First-principles data

HSE06 + spin-orbit coupling gives electrons in Ta2Ni3S8 (space group Pbam) a Seebeck coefficient at 300 K (doping 1e+18 per cm³) of -543 μV/K, a Seebeck coefficient at 300 K (doping 1e+19 per cm³) of -348 μV/K, a Seebeck coefficient at 300 K (doping 1e+20 per cm³) of -172 μV/K and a Seebeck coefficient at 300 K (doping 1e+21 per cm³) of -35 μV/K. r2SCAN + spin-orbit coupling predicts that electrons in Ba2Ti3O8 (space group C2/m) has a Seebeck coefficient at 300 K (doping 1e+18 per cm³) of -698 μV/K, a Seebeck coefficient at 300 K (doping 1e+19 per cm³) of -500 μV/K, a Seebeck coefficient at 300 K (doping 1e+20 per cm³) of -306 μV/K and a Seebeck coefficient at 300 K (doping 1e+21 per cm³) of -129 μV/K. r2SCAN + spin-orbit coupling predicts that conduction-band electrons in AlSb (aluminium antimonide) has a Seebeck coefficient at 300 K (doping 1e+18 per cm³) of -524 μV/K, a Seebeck coefficient at 300 K (doping 1e+19 per cm³) of -327 μV/K, a Seebeck coefficient at 300 K (doping 1e+20 per cm³) of -143 μV/K and a Seebeck coefficient at 300 K (doping 1e+21 per cm³) of -55 μV/K. HSE06 + spin-orbit coupling predicts that hole-type charge carriers in SeS (selenium monosulfide) (space group C2, No. 5) has a Seebeck coefficient at 300 K (doping 1e+18 per cm³) of 556 μV/K, a Seebeck coefficient at 300 K (doping 1e+19 per cm³) of 359 μV/K, a Seebeck coefficient at 300 K (doping 1e+20 per cm³) of 174 μV/K and a Seebeck coefficient at 300 K (doping 1e+21 per cm³) of 56 μV/K.